Calculated properties

Task: estimate the transition-state theory on rev-vdW-DF2//r2SCAN+rVV10 result for tetrakis(dimethylamido)hafnium adsorbed on a full inhibitor layer of butyl(dimethylamino)dimethylsilane (bound by SiMe2(nBu)(NMe2) + H* → SiC6H15* + C2H7N; 2.1 per nm²), less one molecule per cell, on a-SiO2 with a surface OH coverage of 4.1 per nm² (in-plane cell area 1.45 nm²) (remark: not checked against measurements; one patch of a glass that a learned potential made; the slab has a lower form; with estimated vibrations).
Answer: Arrhenius activation energy for molecular desorption (250 °C) 0.91 eV, common logarithm of k_des in s⁻¹ for the molecularly adsorbed species leaving intact at 150 °C 8.3, common logarithm of k_des in s⁻¹ for the molecularly adsorbed species leaving intact at 250 °C 10.4 and common logarithm of k_des in s⁻¹ for the molecularly adsorbed species leaving intact at 350 °C 11.7

Q: What does transition-state theory on r2SCAN+rVV10 give for MoO2Cl2 adsorbed on a full inhibitor layer of 3-hexyne (bound by hexyne → C6H9* + H*; 2.6 per nm²) on bare TiSi2 (C54) (001) (in-plane cell area 1.57 nm²) (remark: not checked against measurements; the slab has a lower form; with estimated vibrations)?
A: The Arrhenius activation energy for molecular desorption (400 °C) is 3.12 eV, the log10 of the frequency factor for molecular desorption in s⁻¹ at 400 °C is 19.2, the common logarithm of k_des in s⁻¹ for the molecularly adsorbed species leaving intact at 250 °C is -10.8, the common logarithm of k_des in s⁻¹ for the molecularly adsorbed species leaving intact at 400 °C is -4.1 and the common logarithm of k_des in s⁻¹ for the molecularly adsorbed species leaving intact at 550 °C is 0.1.